| Crystal | Space group | System | experiment | Method | Remark | Result |
|---|---|---|---|---|---|---|
| wurtzite InSb | - | [1-100]–[0001] shear strain: +3.6% | unstrained InSb (sphalerite, F-43m): band gap = 0.18 eV (at Γ) | M06-2X | - | calculated energy gap 2.7 eV |
| GeSi3WZr3 | Pm | - | - | r2SCAN | - | volume per atom 17 Å^3/atom |
| Ag2SnGeBr6 | R3 | - | - | r2SCAN | doubtful: this method may have relaxed the cell to another structure than the given one | static relative permittivity 10 |
| AlCrGa3 | R-3m | - | - | r2SCAN | doubtful | density of electronic states g(E) within roughly 0.4 eV on either side of the Fermi level 0.178 states/eV per atom |